Simulation summary

Task: estimate the PBEsol on rescaled r2SCAN geometries result for a freestanding [0001]-oriented nanowire, 0.62 nm in diameter, of Pt₂Al₃ (No. 164) (wire stoichiometry Al₆Pt₄, 10 atoms in the 1D unit cell) (remark: not checked against measurements).
Answer: energy per atom relative to the bulk crystal at 0 K 1.174 eV/atom and excess energy normalized by the nominal surface area at 0 K 1.85 J/m^2

Q: What does DFT (r2SCAN) give for a self-supporting film (orientation (010), thickness 3.09 nm) of titanium disilicide (No. 70) (a < b < c setting, 45 atomic planes, Si-terminated top and bottom, as-cut spacing of 0.72 Å to the next Ti plane) (remark: not checked against measurements)?
A: The energy per atom relative to the bulk crystal at 0 K is 0.108 eV/atom and the excess energy normalized by the nominal surface area at 0 K is 1.92 J/m^2.